{"formula": "Ga1 Sb1", "case": "substitutional nitrogen on the antimony site", "xc": "DD-RSH-CAM", "distance between N and its nearest neighbor Ga in the 0 charge state [Å]": 2.11, "off-centre displacement of the N atom at charge 0 [Å]": 0.00, "distance between N and its nearest neighbor Ga in the -1 charge state [Å]": 2.07, "off-centre displacement of the N atom at charge -1 [Å]": 0.02, "distance between N and its nearest neighbor Ga in the -2 charge state [Å]": 2.04, "off-centre displacement of the N atom at charge -2 [Å]": 0.05}
{"formula": "Ga1 P1", "case": "substitutional nitrogen on the phosphorus site", "xc": "DFT-HSE06", "distance between N and its nearest neighbor Ga in the 0 charge state [Å]": 2.08, "off-centre displacement of the N atom at charge 0 [Å]": 0.00, "distance between N and its nearest neighbor Ga in the -1 charge state [Å]": 2.04, "off-centre displacement of the N atom at charge -1 [Å]": 0.02}